Formula; Space group; System; lab value; Theory; Remark; Result
HfGeSi4N8; F-43m; -; -; PET-MAD-S 1.6+D3(BJ) (machine-learned potential); -; lowest zone-center optical phonon frequency (negative if imaginary) 186.9 1/cm
yttrium platinum antimonide (YPtSb); F-43m; +2% (001) biaxial strain; -; r2SCAN+SOC; without LO-TO splitting; highest phonon wavenumber at q = 0 (without LO–TO splitting) 187 1/cm
HfTiN2; Pmmn; -1.5% biaxial strain in the (001) plane; -; PBE; -; "d_max from Hf to its first coordination shell 2.261 Å; lattice strain perpendicular to the (001) planes 0.973 %"
SnBiSbTe4; -; freestanding sheet, +1.5% in-plane biaxial strain; -; PBE0@PBE; -; CBM depth below vacuum 4.25 eV
YLuO3; P3m1; +2.4% uniaxial strain along [0001]; -; MACE-MPA-0 (machine-learned potential); -; "strain energy E_s 3.302 meV/atom; uniaxial stress (tension positive) 3.339 GPa"
1T-tin diselenide; -; +1% (0001) biaxial strain; unstrained SnSe2 (P-3m1): band gap 1.0 eV; GW (G0W0@LDA); -; theoretical band-gap energy 0.56 eV
SnGeSe2; -; sheet, +1.5% biaxial strain in its plane; -; rev-vdW-DF2; -; "strain energy E_s 2.592 meV/atom; mean in-plane 2D stress (positive = tensile) 1.356 N/m"
TaSiC2; P3m1; +1% biaxial strain parallel to (10-10), zero out-of-plane strain; -; RPBE; -; theoretical band-gap energy 0.00 eV